Simulation summary

Crystal  Case  Method  Remark  Result
ZnSnO3 (amorphous)  reaction Zn-O + H2 → Zn-H + H-O of one molecule with one Zn-O bond, mean over 3 typical bonds  r2SCAN on r2SCAN+rVV10 geometries  the same calculation in r2SCAN+rVV10 missed its lab check on reaction energies; a learned potential made the glass; the search is unsure in glasses with a metal; reducing the cations instead may be far more favourable; at some sites the attacked bond doesn't fully break; at some sites the energy may include a settling of the glass  net reaction energy E_rxn (reference: molecule in vacuum and empty glass matrix, negative values favorable) 1.37 eV
elementary step HCOOH* → HCOO* + H* over Mo(321) in the presence of 1.2 adsorbed PhEt molecules per nm²  1.67 nm² cell, PhEt: ethylbenzene  optB88-vdW//rev-vdW-DF2  not checked against measurements  reaction energy E_rxn, non-interacting separate adsorbates -1.47 eV
surface dissociation step CH3CNHCH2* + * → CH3CNHCH* + H* on Co/Si-terminated CoSi2(110)  -  RPBE//rev-vdW-DF2  not checked against measurements  reaction energy E_rxn, non-interacting separate adsorbates 0.27 eV
the reaction SiI3CH3* → CH3* + SiI3* on Si/Ti-terminated Ti5Si3(0001)  -  r2SCAN+rVV10//rev-vdW-DF2  not checked against measurements; run without spin, with rev-vdW-DF2's change with spin added; the program warned about an electronic state  reaction energy E_rxn, non-interacting separate adsorbates -2.62 eV
Pd(111) with 3.8 F/nm² on the terrace  etch step *PdF + *F → PdF2(g) (the Pd is an adatom, and takes F from the terrace), 1.05 nm² cell  RPBE//r2SCAN+rVV10  not checked against measurements; its electronic state is in doubt  energy change of the surface reaction up to the adsorbed products, without desorption -0.88 eV; ΔE_reaction (product adsorbed, most stable form found) -0.93 eV
the reaction Ti(N(CH3)2)CpN* → Ti(N(CH3)2)(Cp)* + N* on N/Ti-terminated TiN(100)  -  r2SCAN+rVV10//rev-vdW-DF2  this method puts whole depositions too far uphill  reaction energy E_rxn, non-interacting separate adsorbates 2.69 eV
pristine amorphous HfO2 surface  etch step SF4(g) → 2 F (each on 1 Hf) + SF2 (on 1 O), with the surface's O-Hf formed, and Hf-O and Hf-O parted (SF4 breaking its S-F bond), 1.19 nm² cell  HSE06-D3(BJ)//r2SCAN+rVV10  not checked against measurements; one patch of a glass that a learned potential made  energy of reaction, separated reactants to product -3.54 eV
HCN* dissociation to CH* + N* on N/Ir(111) with an initial coverage of 3.9 N atoms/nm²  1.03 nm² cell  RPBE//rev-vdW-DF2  not checked against measurements  reaction energy E_rxn, non-interacting separate adsorbates -0.12 eV
reaction Ti(N(CH3)2)2Cl* → Ti(N(CH3)2)Cl* + N(CH3)2* on Si/Ti-terminated C54-TiSi2(131) (axes a < b < c)  -  optB88-vdW//rev-vdW-DF2  this method puts whole depositions too far uphill  reaction energy E_rxn, non-interacting separate adsorbates 0.10 eV
reaction Al(N(CH3)2)(Cp)* → Al(N(CH3)2)* + (Cp)* on Al/Cu-terminated η2-CuAl(001) (axes b < c < a)  -  rev-vdW-DF2  this method puts whole depositions too far uphill  reaction energy E_rxn, non-interacting separate adsorbates -0.16 eV
reaction H2* → 2 H* on Al-terminated θ-CuAl2(001) precovered with 4.8 N(CH3)2 per nm²  1.46 nm² cell  optB88-vdW//rev-vdW-DF2  not checked against measurements; the surface itself rearranges; the search may have missed a lower arrangement of the layer  reaction energy E_rxn, non-interacting separate adsorbates -0.07 eV
the reaction CHCHCH* → CHCHC* + H* on Al-terminated NiAl(100)  -  optB88-vdW//rev-vdW-DF2  not checked against measurements  reaction energy E_rxn, non-interacting separate adsorbates 0.99 eV
α-AlF3(01-12) with an added AlF3 monomer  ligand transfer F* + Zn(acac)2 → acac* + ZnF(acac), which hands acac to the added Al atom (originally bonded to 5 F), 1.92 nm² cell  r2SCAN+rVV10  not checked against measurements; the product has a lower form  ΔEr from isolated reactants to desorbed products 0.30 eV
HfSiO4 (amorphous)  reaction Si-O + CH3OH → Si-OCH3 + H-O of one molecule with one Si-O bond, at one 1.59 Å bond picked for a low product, with the attacked Si bonded to 4 O, and the leaving O to 1 Si and 1 Hf at an angle of 103° to the bond  r2SCAN on r2SCAN+rVV10 geometries  the same calculation in r2SCAN+rVV10 missed its lab check on reaction energies; a learned potential made the glass; other bonds change too; the search is unsure in glasses with a metal  net reaction energy E_rxn (reference: molecule in vacuum and empty glass matrix, negative values favorable) -0.59 eV
SiHBr3* → SiHBr2* + Br* on Si-terminated ZrSi2(021) (c < a < b)  -  rev-vdW-DF2  not checked against measurements  reaction energy E_rxn, non-interacting separate adsorbates -1.77 eV
the reaction H2O* + O* → 2 OH* on Al/Ru-terminated RuAl(110)  -  r2SCAN+rVV10//rev-vdW-DF2  not checked against measurements; the slab's lower magnetic state isn't used  reaction energy E_rxn, non-interacting separate adsorbates -0.21 eV